According to PBEsol, Au₄Ag₃CdIn [P1̄] (ordered P1̄ structure with 67% unlike-atom pairs) has a density of states within about 0.4 eV of the Fermi energy of 0.281 states/eV per atom and an energy relative to the Cm ordering of -0.528 meV atom⁻¹. According to SevenNet-l3i5 (machine-learned potential), LiBSe2 [I-42d] has a modulus of rigidity (Hill average) of 22.50 GPa, a Young's modulus (Voigt–Reuss–Hill average) of 57.59 GPa, an elastic stiffness constant C11 of 83.06 GPa, an elastic stiffness constant C12 of 27.87 GPa, an elastic stiffness constant C13 of 33.02 GPa and an elastic stiffness constant C33 of 49.02 GPa. At the PET-OMat-S (machine-learned potential) level, TiNb₂Si₂C₅ [P3m1] shows an elastic stiffness constant C44 of 23.39 GPa, a Hill-averaged Poisson ratio of 0.365, a vL (polycrystal) of 7.406 km/s, a transverse sound velocity vt of the polycrystalline aggregate of 3.418 km/s and a θD from elastic constants of 492.2 K. According to GFN1-xTB (tight binding), MgCu₂I₄ [I4̄2m] has a θD from elastic constants of 155.6 K. According to PBEsol, SrCoCuZn [R3m] has a heat of formation of 0.04 eV per atom. According to LDA, K2MnFCl4 [P4/mmm] has a magnetic moment per atom of 0.50 μB/atom. At the PBEsol level, LiAc₂OsSe₆ [Fm3̄m] shows a volume per atom of 23.1 Å³ per atom. At the r2SCAN level, Ba₃Mg₄Zn₂Sb₆ [P31m] (-2.4% strain along the [112̄0] axis, no transverse cell relaxation) shows an electron band mass of 0.32 m_0. According to PBEsol+D3, POI₃ [Pmn2₁] (+1.5% strain along the [001] axis, no transverse cell relaxation) (remark: doubtful: it relaxed to a cell whose proportions differ from the given one's by over 8%) has a calculated lowest direct band-gap energy E_dir of 1.581 eV. According to TM, Sr₄Ir₄Ga₂SiGe [I4mm] (+2.4% strain applied along the [100] axis) has a density of states within about 0.4 eV of the Fermi energy of 0.488 states/eV per atom. According to mTASK, B7As3Sb4 [R3] (-3.6% biaxial strain in the (0001) plane, other dimensions held) has an electron band mass of 0.30 m_0. At the HSE06 level, Pb₃SeTe₂ [P3̄m1] shows a calculated lowest direct band-gap energy E_dir of 0.960 eV.